First-principles data

When an O atom (bonded to 2 In and 1 Ga; 2.69 Å from the defect) at an O vacancy holding one H (charge -1; as H on metal; the missing O was bonded to 2 In and 1 Ga; nearest metals Ga at 1.6 Å, In at 2.3 Å, Ga at 3.3 Å, In at 3.6 Å and In at 3.7 Å) in amorphous InGaZnO4 of low density (4.75 g/cm³) is calculated with LAK on r²SCAN geometries (remark: such values missed their lab check; a learned potential made the glass; metals trap two of the electrons, and in HSE06 such forms are almost never as stable as charge +1), the electric quadrupole coupling constant C_Q of the O-17 nucleus is 5.13 MHz. We ran PBEsol on the band of the umbrella of SiH3 bonded to O (mixed with the Si-O stretch of O bonded to Hf and Si; antisymmetric Hf-O stretch of O bonded to Hf and Si; the higher in wavenumber of 2 such; one mode per cell) at the reacting site after the step Hf-O-H* + SiH3(NiPr2) → Hf-O-SiH3* + HNiPr2 (earlier: HfCl4 binds at O-H and loses Cl as HCl, then H2O replaces the grafted group's Cl with OH, releasing HCl (three times)) on SiO₂(101) (α-cristobalite, 4.9 single silanols/nm²) (1.6 nm² cell) (remark: not checked against measurements; the product may have lower forms; rough, from few k-points) and found that its per-cell infrared absorption intensity summed over x and y in the surface plane is 16 km/mol.